DFT results

compound; space group; system; theory; remark; result
Mo2ZrO8; C2/m; -; DD-RSH-CAM; -; "computed width of the largest electronic gap close to E_F 5.599 eV; computed energy separation between the highest filled and lowest empty states 5.599 eV"
GaZn3Cu; Cmcm; -; r²SCAN; -; "lattice parameter a 4.287 Å; lattice parameter b 11.61 Å; cell length c 5.737 Å; mass per unit volume 7.662 g/cm³; average nearest-neighbor distance 2.523 Å; shortest interatomic distance d_min 2.497 Å"
TiTa2Se4; C2/m; (110) surface, 13.1 Å film; HISS; doubtful; computed E_g 0.61 eV
(010)-oriented ZnCd3S3Te surface; Cm; film thickness 4.1 Å; HISS; -; computed min. direct gap 3.726 eV
Ni2PtPdFe4Mn4; Cm; -; PBEsol; doubtful; computed E_g 0.00 eV
CsSiP2O7F; P21; -; r²SCAN+D3(BJ); -; "computed width of the largest electronic gap close to E_F 6.279 eV; computed energy separation between the highest filled and lowest empty states 6.279 eV"
K6AsBi; P-6m2; (11-20) surface, 5.9 Å film; HSE06; -; computed min. direct gap 0.393 eV
HfNbCSn; -; slab cut parallel to the (10-10) plane, approximately 8 Å thick, with Ge on the outermost Sn sites; HSE06; -; computed E_g 0.00 eV
Ga2In4PAs5; P1; -; PBEsol; -; computed energy separation between the highest filled and lowest empty states 0.000 eV
(100)-oriented CsCNSe surface; Pnma; film thickness 12.1 Å; HSEsol; -; CBM depth below vacuum 1.36 eV
Zr8C4N3O; R-3m; neutral C vacancy (site 2 of 2), 32-atom cell, from the pure elements; PET-OMAD-S (machine-learned potential); -; formation enthalpy 1.82 eV
(110)-oriented CuPt4Co3 surface; P4/mmm; film thickness 5.7 Å; HSE06; doubtful: the cells may be in different spin or electronic states, so their differences needn't come from the stated change; total magnetic moment per atom 1.07 Bohr magnetons per atom